1. amorphous Ga-Zn oxide (Ga:Zn = 1:1), O atom (neighbours Ga at 1.90 Å (which has 4 O), Zn at 1.99 Å (4 O), Zn at 2.15 Å (5 O), Zn at 2.21 Å (4 O); 2.55 Å from the defect) at an O vacancy (charge 0; the missing O was bonded to 2 Ga and 1 Zn; nearest metals Zn at 1.5 Å, Ga at 1.6 Å, Ga at 2.5 Å, Zn at 3.0 Å and Ga at 3.3 Å), 1 eV broadening, energy scale calibrated to ZnO's measured peak: r2SCAN with a full core hole (remark: not checked against measurements; a learned potential made the glass) O K-edge absorption cross section at the 1st of 4 peaks 1.15 Mb, O K-edge absorption cross section at the 2nd of 4 peaks 1.10 Mb, peak absorption cross section σ_peak at the oxygen K edge (3rd peak out of 4) 0.50 Mb, absolute height of the 4th of 4 oxygen K-edge XAS peaks 0.48 Mb
2. indium gallium oxide (amorphous, 1 In per 5 Ga), O atom (neighbours Ga at 1.89 Å (which has 4 O), Ga at 1.89 Å (4 O), Ga at 1.91 Å (5 O)), non-defective cell, melt-quench realization 1, spectrum broadened by 1 eV, photon energies calibrated using the experimental ZnO peak: r2SCAN with a full core hole (remark: not checked against measurements; a learned potential made the glass) O K-edge absorption cross section at the 1st of 4 peaks 1.27 Mb, O K-edge absorption cross section at the 2nd of 4 peaks 0.97 Mb, peak absorption cross section σ_peak at the oxygen K edge (3rd peak out of 4) 0.92 Mb, absolute height of the 4th of 4 oxygen K-edge XAS peaks 0.39 Mb